With r2SCAN meta-GGA, we obtain for B20 cobalt monogermanide (P213, cubic) a center of gravity of the occupied Co d-projected DOS of -1.83 eV.